First-principles data

a-InGaZnO4 at a low density of 5.24 g/cm³, Zn atom (bonded to 5 O; 3.58 Å from the defect) at an O vacancy (charge 0; the missing O was bonded to 1 In, 1 Ga and 2 Zn; nearest metals Ga at 1.5 Å, In at 1.9 Å, Zn at 2.4 Å, Zn at 2.5 Å and Zn at 3.6 Å) by DFT (r2SCAN) (remark: not checked against measurements; a learned potential made the glass; with the core hole its sign may differ) -> initial-state Zn 1s binding energy relative to the average for zinc in the defect-free film 0.06 eV, defect-induced initial-state shift in the Zn 1s binding energy of the same atom 0.10 eV